Calculations on the etch step (*CH2)SiF3 + HF(g) → *CH3 + SiF4(g) (HF breaking the last Si-C back bond) on α-cristobalite SiO2(101) surface with 4.9 single silanols/nm² (cell area 1.63 nm²) with rev-vdW-DF2//r2SCAN+rVV10 (remark: r2SCAN+rVV10 missed its lab check on barriers) yield an activation barrier relative to the adsorbed reactants of 1.85 eV, an E(TS) − E(separated reactants) of 1.28 eV and a backward barrier from the surface-bound products of 2.44 eV.